Calculated properties

[r2SCAN+rVV10] single NH3 molecule on suspended graphene with one H-terminated nanopore (one six-atom ring missing, one H on each of 6 rim atoms), at the equilibrium physisorption geometry: longest N-H bond length in the molecule = 1.017 Å, maximum displacement magnitude u_max among sheet atoms = 0.03 angstrom, total spin magnetic moment = 0.00 μ_B
[r2SCAN+rVV10] single NH3 molecule on pristine free-standing 2D SiO2 (hexagonal bilayer), in its well within the opening: longest N-H bond length in the molecule = 1.019 Å, in-plane dilation Δr of the opening, as the mean displacement of the closest atoms away from the guest = 0.02 angstrom, maximum displacement magnitude u_max among sheet atoms = 0.13 angstrom, total spin magnetic moment = 0.00 μ_B